DFT results

Formula, Space group, Functional, Alloy formation enthalpy from the Fm-3m parent compounds Eu2HgCd and Lu2HgCd [meV per atom]
EuLuHgCd, I-4m2, MACE-MPA-0 (machine-learned potential), 40.70